Relaxed structures from a DFT study of B on N's site next to N on B's site in BN (P63/mmc); at the measured lattice

They can include metastable forms, forms that only their symmetry keeps from distorting, and reference structures, such as a clean host or a free molecule. Many lattices were held, and may come from another functional. Learned potentials proposed many of the starting structures, and made any amorphous part.

A supercell with the defect (48 B and 48 N atoms), relaxed in r2SCAN:
96
Lattice="7.512 0 6.661 -7.512 0 6.661 0 -8.6741 -6.661" pbc="T T T"
B -0.011 -7.008 -5.327
B 1.243 -7.943 -1.66
B 3.748 -7.943 -1.671
N -0.008 -7.221 -1.662
N 2.496 -7.221 -1.668
B -2.512 -5.776 -1.669
B -0.008 -5.775 -1.667
B 2.496 -5.776 -1.667
N -1.259 -5.052 -1.672
N 1.245 -5.052 -1.662
B -3.764 -7.943 -1.645
B -1.262 -7.943 -1.647
N -2.512 -7.22 -1.647
B 1.244 -3.607 -1.643
N -0.008 -2.883 -1.646
B 5.83 -6.988 1.376
N 5.169 -5.689 1.356
N -6.345 -7.874 1.486
B 3.853 -5.061 1.528
N -3.785 -7.929 1.621
B -5.046 -7.209 1.558
N -4.994 -5.777 1.597
N 2.609 -5.812 1.639
N 3.761 -3.593 1.581
B 2.485 -2.862 1.625
N 2.419 -1.401 1.623
B 1.131 -0.654 1.593
N 5.246 -8.137 1.728
N -1.229 -7.935 1.686
B 2.642 -7.278 1.745
B -2.499 -7.232 1.657
B 0.061 -7.238 1.707
N -2.474 -5.801 1.679
N 0.062 -5.798 1.679
B -3.741 -5.106 1.699
B -1.207 -5.094 1.7
B 1.316 -5.067 1.661
N -1.245 -3.658 1.75
N 1.242 -3.595 1.655
B -0.043 -2.856 1.703
N -0.153 -1.361 1.686
N 1.333 -7.96 1.768
N -3.785 -3.693 1.822
B -1.544 -0.771 1.794
N 3.812 -8.203 1.863
B -2.532 -3.029 1.867
N -2.622 -1.642 1.99
N -0.007 -7.219 4.944
B -0.007 -5.773 4.937
N -1.258 -5.051 4.944
N 1.247 -5.05 4.937
B -1.26 -7.943 4.968
B 1.245 -7.943 4.984
N -2.512 -7.22 4.965
N 2.497 -7.22 4.987
B -2.512 -5.775 4.969
B 2.497 -5.774 4.964
N -3.764 -5.053 4.992
N 3.75 -5.051 4.977
B -3.764 -3.608 5.023
B -1.26 -3.606 4.985
B 1.245 -3.606 4.967
B 3.749 -3.606 4.987
B 6.252 -3.606 5.001
N -5.016 -2.884 5.039
N -2.511 -2.885 5.031
N -0.007 -2.883 4.986
N 2.498 -2.883 4.988
N 5.001 -2.883 5.002
B -5.017 -1.438 5.042
B -2.513 -1.439 5.041
B -0.008 -1.437 5.008
B 2.496 -1.437 5.001
B 5 -1.437 5.001
N -6.268 -0.714 5.02
N -1.26 -0.715 5.029
N 1.245 -0.715 5.007
N 3.749 -0.715 5.006
N 6.252 -0.714 4.996
N -3.764 -0.716 5.052
N 0.098 -5.596 7.992
B -1.166 -4.884 8.062
B 1.323 -4.978 8.21
N -1.24 -3.493 8.238
B -2.521 -2.83 8.266
N -2.548 -1.396 8.32
B -3.817 -0.69 8.292
N 1.25 -3.576 8.378
B 0.012 -2.823 8.35
N -0.019 -1.399 8.414
B -1.276 -0.694 8.357
B 2.488 -2.937 8.512
B 1.239 -0.723 8.491
N 2.417 -1.527 8.615
B 3.657 -0.918 8.636
B -0.009 -1.437 11.673

A supercell with the defect (48 B and 48 N atoms), relaxed in HSE06:
96
Lattice="7.512 0 6.661 -7.512 0 6.661 0 -8.6741 -6.661" pbc="T T T"
B -0.008 -7.005 -5.247
B -3.763 -7.944 -1.654
B -1.261 -7.943 -1.656
B 1.244 -7.944 -1.663
B 3.748 -7.944 -1.668
N -2.511 -7.221 -1.656
N -0.007 -7.221 -1.665
N 2.497 -7.222 -1.666
B -2.511 -5.776 -1.67
B -0.008 -5.776 -1.666
B 2.496 -5.776 -1.663
N -1.258 -5.052 -1.67
N 1.245 -5.053 -1.66
B 1.244 -3.607 -1.647
N -0.007 -2.884 -1.649
B 5.832 -6.98 1.437
N 5.172 -5.684 1.429
N -6.343 -7.874 1.529
N -3.784 -7.928 1.632
B -5.045 -7.21 1.587
N -4.993 -5.779 1.622
N 2.609 -5.811 1.64
B 3.852 -5.056 1.557
N 3.76 -3.59 1.598
B 2.484 -2.86 1.63
N 2.419 -1.4 1.629
B 1.13 -0.654 1.606
N 5.229 -8.143 1.693
N 1.333 -7.958 1.741
N -1.229 -7.934 1.682
B 2.642 -7.28 1.718
B -2.498 -7.232 1.661
B 0.061 -7.237 1.697
N -2.473 -5.801 1.68
N 0.063 -5.797 1.676
B -3.739 -5.108 1.698
B -1.206 -5.095 1.694
B 1.317 -5.066 1.659
N -1.244 -3.659 1.732
N 1.241 -3.594 1.654
B -0.043 -2.854 1.691
N -0.155 -1.361 1.674
N 3.811 -8.208 1.798
N -3.785 -3.694 1.793
B -2.532 -3.032 1.823
B -1.549 -0.77 1.753
N -2.627 -1.645 1.913
B -1.26 -7.944 4.981
B 1.245 -7.944 4.99
N -2.511 -7.221 4.978
N -0.007 -7.22 4.965
N 2.497 -7.22 4.988
B -2.511 -5.775 4.983
B -0.006 -5.774 4.959
B 2.497 -5.775 4.973
N -3.763 -5.053 4.998
N -1.258 -5.052 4.964
N 1.247 -5.051 4.957
N 3.75 -5.052 4.981
B -3.764 -3.608 5.017
B -1.259 -3.607 4.989
B 1.245 -3.606 4.975
B 3.749 -3.607 4.988
B 6.252 -3.607 5
N -5.015 -2.885 5.028
N -2.511 -2.885 5.02
N -0.006 -2.883 4.988
N 2.498 -2.883 4.989
N 5.001 -2.884 5
B -5.017 -1.439 5.028
B -2.512 -1.439 5.024
B -0.008 -1.438 5
B 2.496 -1.438 4.997
B 5 -1.438 5
N -6.268 -0.715 5.015
N -3.764 -0.716 5.032
N -1.259 -0.715 5.014
N 1.245 -0.715 5
N 3.749 -0.715 5.002
N 6.252 -0.715 4.999
N 0.097 -5.597 8.081
B -1.165 -4.883 8.13
B 1.326 -4.977 8.249
N -1.24 -3.488 8.264
B -2.522 -2.827 8.28
N -2.549 -1.394 8.319
B -3.818 -0.689 8.298
B -1.277 -0.692 8.35
N 1.25 -3.573 8.376
B 0.013 -2.819 8.35
N -0.02 -1.395 8.395
B 2.489 -2.936 8.477
B 1.238 -0.72 8.454
N 2.415 -1.526 8.553
B 3.654 -0.922 8.56
B -0.009 -1.438 11.671

A supercell with the defect (48 B and 48 N atoms), relaxed in PBEsol:
96
Lattice="7.512 0 6.661 -7.512 0 6.661 0 -8.6741 -6.661" pbc="T T T"
B 1.247 -7.945 -1.655
B 3.751 -7.945 -1.679
N 2.5 -7.222 -1.665
B -2.508 -5.777 -1.666
B -0.005 -5.777 -1.65
B 2.499 -5.777 -1.654
N -1.256 -5.053 -1.66
B -1.257 -3.608 -1.653
B -3.76 -7.944 -1.638
B -1.257 -7.944 -1.635
N -2.508 -7.221 -1.642
N -0.004 -7.222 -1.65
N 1.248 -5.054 -1.642
B 1.246 -3.608 -1.622
N -0.005 -2.884 -1.632
B 5.819 -6.993 1.246
N 5.16 -5.688 1.257
N -6.349 -7.873 1.411
B -5.05 -7.207 1.523
B 3.848 -5.061 1.462
N 3.756 -3.594 1.534
B 1.126 -0.653 1.535
N 5.231 -8.139 1.642
N -3.789 -7.926 1.599
N -4.998 -5.774 1.602
N 2.605 -5.813 1.599
B 1.314 -5.066 1.641
N 1.236 -3.593 1.629
B 2.48 -2.861 1.584
N -0.159 -1.357 1.648
N 2.414 -1.399 1.58
N -1.232 -7.934 1.695
B 2.643 -7.279 1.734
B -2.502 -7.231 1.659
B 0.059 -7.238 1.72
N -2.478 -5.797 1.706
N 0.059 -5.796 1.681
B -3.745 -5.103 1.75
B -1.209 -5.091 1.726
B -0.045 -2.85 1.698
N 3.818 -8.199 1.85
N 1.333 -7.959 1.796
N -1.247 -3.653 1.792
B -1.545 -0.763 1.778
N -3.788 -3.691 1.933
B -2.53 -3.024 1.963
N -2.613 -1.629 2.086
N -0.002 -7.221 4.928
B -0.003 -5.774 4.919
B 2.501 -5.775 4.95
N -1.255 -5.052 4.931
N 1.251 -5.052 4.915
B -1.257 -7.944 4.96
B 1.249 -7.944 4.98
N -2.508 -7.222 4.956
N 2.501 -7.221 4.981
B -2.508 -5.776 4.966
N -3.761 -5.054 5.002
N 3.754 -5.053 4.97
B -3.761 -3.609 5.042
B -1.256 -3.608 4.984
B 1.249 -3.607 4.95
B 3.752 -3.608 4.976
N -2.507 -2.887 5.047
N -0.003 -2.884 4.98
N 2.501 -2.884 4.973
N 5.005 -2.884 4.998
B -0.005 -1.439 5.009
B 2.499 -1.439 4.989
B 5.003 -1.438 4.993
N -6.265 -0.715 5.032
N -1.256 -0.716 5.042
N 1.248 -0.716 5.003
N 3.752 -0.716 4.993
N -5.012 -2.886 5.065
B -5.014 -1.439 5.061
B -2.508 -1.44 5.057
N -3.76 -0.717 5.069
B -0.015 -7.011 7.883
N 0.098 -5.593 7.923
B -1.17 -4.885 7.997
B 1.318 -4.977 8.214
N -1.244 -3.496 8.228
B -2.525 -2.832 8.242
N -2.553 -1.397 8.311
B -3.822 -0.69 8.263
N 1.244 -3.579 8.446
B 0.007 -2.826 8.392
B -1.28 -0.694 8.373
N -0.024 -1.4 8.467
B 2.483 -2.938 8.631
B 1.236 -0.722 8.567
N 2.412 -1.523 8.747
B 3.659 -0.91 8.729
B -0.006 -1.438 11.68
N -1.256 -0.715 11.652

A supercell with the defect (48 B and 48 N atoms), relaxed in RPBE:
96
Lattice="7.512 0 6.661 -7.512 0 6.661 0 -8.6741 -6.661" pbc="T T T"
B 1.245 -7.946 -1.661
B 3.75 -7.946 -1.672
N -0.006 -7.223 -1.672
N 2.498 -7.224 -1.675
B -2.509 -5.778 -1.68
B -0.006 -5.778 -1.678
B 2.497 -5.779 -1.676
N -1.257 -5.054 -1.685
N 1.246 -5.055 -1.669
B -3.761 -7.946 -1.634
B -1.259 -7.946 -1.643
N -2.509 -7.223 -1.647
B 1.245 -3.61 -1.634
N -0.006 -2.886 -1.633
B 5.826 -6.99 1.301
N 5.158 -5.689 1.277
N -6.352 -7.873 1.448
B -5.051 -7.208 1.536
B 3.849 -5.06 1.494
N -3.789 -7.926 1.614
B -2.501 -7.23 1.648
N -4.998 -5.775 1.581
N 2.607 -5.811 1.625
B 1.316 -5.064 1.649
N 1.238 -3.592 1.648
N 3.757 -3.593 1.572
B 2.483 -2.859 1.622
N 2.415 -1.398 1.625
B 1.128 -0.651 1.582
N 5.251 -8.125 1.741
N -1.231 -7.933 1.685
B 0.06 -7.237 1.704
N -2.476 -5.797 1.665
N 0.061 -5.795 1.663
B -3.743 -5.102 1.696
B -1.208 -5.09 1.689
B -0.043 -2.849 1.706
N -0.155 -1.355 1.691
N 1.334 -7.956 1.781
B 2.644 -7.274 1.755
N -3.786 -3.688 1.846
N -1.246 -3.652 1.752
B -1.538 -0.76 1.822
N 3.818 -8.189 1.905
B -2.53 -3.023 1.901
N -2.615 -1.634 2.062
N -0.004 -7.223 4.923
B -2.51 -5.777 4.95
B -0.004 -5.776 4.908
B 2.5 -5.777 4.945
N -1.256 -5.054 4.913
N 1.249 -5.053 4.907
B -1.258 -7.946 4.964
B 1.247 -7.946 4.982
N -2.51 -7.224 4.952
N 2.499 -7.222 4.981
N -3.762 -5.056 4.981
N 3.752 -5.054 4.963
B -3.762 -3.611 5.034
B -1.258 -3.609 4.98
B 1.247 -3.608 4.956
B 3.751 -3.609 4.986
B 6.254 -3.609 5.003
N -0.004 -2.886 4.986
N 2.5 -2.885 4.993
N 5.003 -2.886 5.013
B -0.006 -1.44 5.019
B 2.498 -1.44 5.013
B 5.002 -1.44 5.017
N -6.266 -0.717 5.04
N -1.257 -0.718 5.049
N 1.247 -0.717 5.017
N 3.751 -0.717 5.022
N 6.254 -0.716 5.01
N -5.014 -2.888 5.062
N -2.508 -2.889 5.05
B -5.015 -1.441 5.069
B -2.51 -1.442 5.067
N -3.762 -0.718 5.084
B -0.017 -7.013 7.916
N 0.097 -5.594 7.916
B -1.171 -4.886 8.005
B 1.319 -4.977 8.19
N -1.244 -3.498 8.24
B -2.524 -2.831 8.27
N -2.552 -1.396 8.337
B -3.82 -0.689 8.295
N 1.245 -3.577 8.403
B 0.008 -2.825 8.372
N -0.022 -1.398 8.443
B -1.279 -0.693 8.372
B 1.238 -0.72 8.527
B 2.486 -2.935 8.554
N 2.416 -1.522 8.676
B 3.661 -0.909 8.703
B -0.007 -1.44 11.69
